formula & theory & remark & upper bound on log10 k$_{HPL}$ at 100 °C (k in cm³/molecule/s) & upper bound on log10 k$_{HPL}$ at 200 °C (k in cm³/molecule/s) & upper bound on log10 k$_{HPL}$ at 300 °C (k in cm³/molecule/s) & upper bound on log10 k$_{HPL}$ at 400 °C (k in cm³/molecule/s) \\
\hline
the gas-phase ligand exchange TaHCl4 + BH3 → TaH2Cl3 + BH2Cl & collision-limit rate theory on PBE0-D3(BJ)//ωB97X-D3(BJ) & not checked against measurements; no saddle was found, and the real rate may be far lower; the pair may be trapped as a complex & -14.7 & -13.3 & -12.5 & -11.8 \\
protolysis SnCl2 + (CH3)2NNH2 → Sn(CH3N(CH3)NH)Cl + HCl (gas phase) & collision-limit rate theory on ωB97M-V//ωB97X-D3(BJ) & this method missed its lab check on rates; no saddle was found, and the real rate may be far lower & -20.7 & -18.7 & -17.4 & -16.4 \\
the gas-phase protolysis Hf(NH2)3I + NH3 → Hf(NH2)4 + HI & collision-limit rate theory on CCSD(T)//ωB97X-D3(BJ) & the same calculation in ωB97M-V missed its lab check on rates; no saddle was found, and the real rate may be far lower & -23.1 & -20.1 & -18.0 & -16.6 \\
protonolysis reaction YCl$_3$ + CH$_3$CH(CH$_3$)OH → Y(CH$_3$CH(CH$_3$)O)Cl$_2$ + HCl in the gas phase & collision-limit rate theory on r²SCAN-D4//ωB97X-D3(BJ) & the same calculation in ωB97M-V missed its lab check on rates; no saddle was found, and the real rate may be far lower; the pair may be trapped as a complex & -14.0 & -13.2 & -12.6 & -12.3 \\
gas-phase ligand exchange Ti(N(CH3)2)4 + AlI3 → Ti(N(CH3)2)3I + Al(N(CH3)2)I2 & collision theory for hard spheres 5 Å across & not checked against measurements; no saddle was found, and the real rate may be far lower; the pair may be trapped as a complex & -9.7 & -9.7 & -9.6 & -9.6 \\
gas-phase formation of WH$_4$(O) and AlH$_2$F from WH$_3$(O)F and AlH$_3$ via ligand exchange & collision-limit rate theory on CCSD(T)//ωB97X-D3(BJ) & not checked against measurements; no saddle was found, and the real rate may be far lower; the pair may be trapped as a complex & -9.7 & -9.5 & -9.5 & -9.4 \\
the gas-phase protolysis Mo(OH)3Cl + H2O → Mo(OH)4 + HCl & collision-limit rate theory on PW6B95-D3(BJ)//ωB97X-D3(BJ) & the same calculation in ωB97M-V missed its lab check on rates; no saddle was found, and the real rate may be far lower & -19.1 & -16.8 & -15.4 & -14.3 \\
gas-phase formation of Hf(CH$_3$O)(CH$_3$)$_3$ and Al(CH$_3$O)(CH$_3$)$_2$ from Hf(CH$_3$O)$_2$(CH$_3$)$_2$ and Al(CH$_3$)$_3$ via ligand exchange & collision-limit rate theory on PBE0-D3(BJ)//ωB97X-D3(BJ) & not checked against measurements; no saddle was found, and the real rate may be far lower; the pair may be trapped as a complex & -16.1 & -14.6 & -13.5 & -12.8 \\
the gas-phase protolysis ScHCl2 + H2 → ScH2Cl + HCl & collision-limit rate theory on PW6B95-D3(BJ)//ωB97X-D3(BJ) & the same calculation in ωB97M-V missed its lab check on rates; no saddle was found, and the real rate may be far lower & -38.9 & -32.4 & -28.1 & -25.1 \\
gas-phase protolysis TiH2CpCl + H2 → TiH3Cp + HCl & collision-limit rate theory on CCSD(T)//ωB97X-D3(BJ) & the same calculation in ωB97M-V missed its lab check on rates; no saddle was found, and the real rate may be far lower & -37.3 & -31.0 & -26.9 & -24.0 \\
vapor-phase protolysis CuI + CH$_3$CH(CH$_3$)OH -> Cu(CH$_3$CH(CH$_3$)O) + HI & collision-limit rate theory on ωB97M-V//ωB97X-D3(BJ) & this method missed its lab check on rates; no saddle was found, and the real rate may be far lower; the pair may be trapped as a complex & -33.1 & -28.3 & -25.1 & -22.9 \\
gas-phase formation of Zr(CH$_3$)$_3$F and Al(CH$_3$)$_2$F from Zr(CH$_3$)$_2$F$_2$ and Al(CH$_3$)$_3$ via ligand exchange & collision-limit rate theory on ωB97M-V//ωB97X-D3(BJ) & not checked against measurements; no saddle was found, and the real rate may be far lower & -13.8 & -12.8 & -12.0 & -11.5 \\